First-principles data

pristine Cu(111), surface Cu atom (bonded to 9 Cu, and to B and Br of the adsorbate; 0.1 Å above the adsorbate-free surface's top heavy atom; one of 3 alike) beside intact adsorbed BBr3, coverage 1.14 per nm² by PBEsol ΔSCF on r²SCAN+rVV10 geometries (remark: its lab check passed, but had no case like this; at best metastable, as a reacted form is lower) => binding energy of the Cu 2p3/2 photoemission line (zero at the Fermi level, calibrated using one measured line) 932.90 eV, Cu 2p3/2 binding energy shift relative to the substrate peak 0.09 eV